C vacancy near the SiO2/4H-SiC interface, with SiO2 on both polar faces, SiC side of interface 1 between Si-face 4H-SiC(0001) and SiO2, depth 1.3 Å, site with bonds to 4 Si; HISS (remark: one site in one model; a metastable level in HSE06; the same calculation in HSE06 missed its lab check); Fermi level above the 4H-SiC VBM at which charge states -1 and -2 have equal formation energy: 3.09 eV